Computed values

DFT-r2SCAN predicts that a neutral Al vacancy (V_Al) in NiCu₂Al in #8 (36-atom cell) has a mean outward relaxation of the nearest neighbours around the defect of -0.032 Å and a maximum host-atom displacement Δr_max of 0.061 Å.

MACE-MPA-0 (machine-learned potential) gives a neutral Sr vacancy in SrCaNI in R3m (28-atom cell, from the pure elements) a defect formation energy of 2.1 eV.

DFT-PBEsol gives Co₇Ge₄ in #187 a lattice constant a of 3.919 Å and a cell length c of 9.749 Å.

DFT-PBEsol gives Mg₃CdTa₄Cu₁₆ in #215 an E_f of 0.1 eV per atom.

vdW-DF3-opt1 gives a neutral Sb vacancy (V_Sb) in La₂Pt₂SbP in #156 (24-atom cell, from the pure elements) (remark: doubtful: it includes the strain energy of another functional's geometry) a defect formation energy of 2.0 eV.

DFT-PBEsol gives the (110) surface of SrAgBi in F-43m (5.0 Å film) a theoretical band gap of 0.4 eV.

OFR2 gives a substitutional Mn impurity at the Sn site (Mn_Sn) in chalcopyrite zinc tin arsenide (1 in 10) a net spin magnetisation per cell of 3 μ_B and a maximum site-projected spin moment of 3.296 μ_B.

DFT (LDA) predicts that the HfNiGe(010) surface in #62 (3.8 Å film) has a DOS near EF (about ±0.2 eV) of 0.634 states/eV per atom.

DFT-PBEsol predicts that the (110) surface of Cd2SeTe in I-42d (6.7 Å film) has an ionisation energy of 5.4 eV.

HISS predicts that Zr₄FeGa in #124 has a theoretical band gap of 0.0 eV.

DFT-r2SCAN gives BaLa2O2 in I4/mmm a DOS near EF (about ±0.2 eV) of 0.869 states/eV per atom.

DFT-HSE06 predicts that a substitutional Pb impurity at the Al site (Pb_Al) (8-fold site) in Rh₃CoAl₄ in #123 (1 in 16) (remark: doubtful) has a net spin magnetisation per cell of 4.436 μ_B.

LDA (VWN) predicts that the Ti₂NbZn(100) surface in #139 (3.9 Å film) has a DOS near EF (about ±0.2 eV) of 1.367 states/eV per atom.

WC gives the Ba₄PbAt₄(110) surface in #12 (9.6 Å film) (remark: doubtful: it includes the strain energy of another functional's geometry) a specific surface energy of 0.4 J/m².

PBEsol+DMFT gives a neutral Y vacancy in Y2Fe3Al in R-3m (24-atom cell) a largest persistent d-electron local moment in the paramagnet of 1.887 μ_B and a maximum instantaneous local moment of a d shell of 2.407 μ_B.

N12 predicts that a neutral P vacancy (V_P) (site 4 of 8) in GaAl₇P₈ in #156 (64-atom cell, from the pure elements) (remark: doubtful: it includes the strain energy of another functional's geometry) has a defect formation energy of 4.4 eV.

SevenNet-l3i5 (machine-learned potential) gives LaIrRhSb2 in P4/nmm a softest optical mode frequency at q = 0 (negative if unstable) of 19.81 cm^-1.

DFT-r2SCAN gives CuMoO4 in Cmcm a lattice constant a of 5.631 Å, a b lattice parameter of 9.242 Å, a cell length c of 5.885 Å, a ρ_calc of 4.847 g/cm³, a nearest-neighbor distance averaged over all atoms of 1.803 Å and a separation of the closest pair of atoms of 1.711 Å.

HSE12s gives niobium dioxide in #14 a theoretical smallest direct gap of 1.635 eV.

DFT-PBEsol gives the In₅AsSb₄(100) surface in #82 (10.2 Å film) (remark: doubtful: the cells may differ in a second way, such as a distortion that only some of them made, so their differences needn't come from the stated change) an electron affinity of 4.0 eV.

DFT-r2SCAN gives CsRbCd₂Sb₂ in #99 a DOS near EF (about ±0.4 eV) of 0.109 states/eV per atom.

DFT-r2SCAN gives a substitutional Cr impurity at the Si site (Cr_Si) in SiN₂ in #205 (1 in 16) a ΔE_sub of 2.5 eV.

DFT-r2SCAN gives a substitutional Be impurity at the Ge site (Be_Ge) in L12 Fe₃Ge (1 in 8) a DOS near EF (about ±0.4 eV) of 0.478 states/eV per atom, an electron spin polarization in an energy window around EF of -2.08 %, a net spin magnetisation per cell of 60.44 μ_B and a maximum site-projected spin moment of 2.678 μ_B.

DFT-r2SCAN predicts that CrMoFe8Rh2 in P-4m2 (remark: doubtful) has a ρ_calc of 8.601 g/cm³, a nearest-neighbor distance averaged over all atoms of 2.511 Å, an average distance between Cr and its 16 nearest neighbours of 2.832 Å and an average distance between Mo and its 16 nearest neighbours of 2.836 Å.

DFT-PBEsol predicts that the Sr₂OPo(001) surface in #129 (9.5 Å film) has a specific surface energy of 0.3 J/m².

DFT-HSE06 predicts that a neutral Rh-on-Ti antisite defect (Rh_Ti) in Ti₆Rh₇Al₁₆ in #225 (29-atom cell, from the pure elements) (remark: doubtful: it includes the strain energy of another functional's geometry) has a defect formation energy of -0.4 eV.

DFT-HSE06 gives a substitutional As impurity at the Ge site (As_Ge) (next to 3 Ge and 1 Sn) in Sn₅Ge₃Si₄ in #156 (1 in 9) a theoretical energy gap between occupied and unoccupied states of 0.000 eV.

DFT-r2SCAN predicts that the (100) surface of Cs2CuAuCl6 in I4/mmm (10.7 Å film) has a specific surface energy of 0.2 J/m².

BEEF-vdW predicts that a film, in (0001) orientation, of TiCo₃ (about 8 Å thick, with Ta for the outermost Ti) has a DOS near EF (about ±0.2 eV) of 0.793 states/eV per atom, an electron spin polarization in an energy window around EF of -71.28 % and a maximum site-projected spin moment of 1.207 μ_B.

DFT-r2SCAN gives Ca₃Ag₈ in #229 a lattice constant a of 9.923 Å.

EV93 gives the Cd₃Zn₂S₅(100) surface in #5 (17.9 Å film) an electron affinity of 4.2 eV.

r²SCAN+D3(BJ) gives Mg₂YPd₅ in #139 a DOS near EF (about ±0.4 eV) of 0.314 states/eV per atom.